Computed values

According to HSE06, MnPbTeO6 (#149) (remark: not the ground state) has a calculated bandgap of 2.14 eV.
At the HSE06 level, In2AlBAs4 (#38) (at the lattice parameters of In2AlBP4) shows a calculated bandgap of 0.56 eV.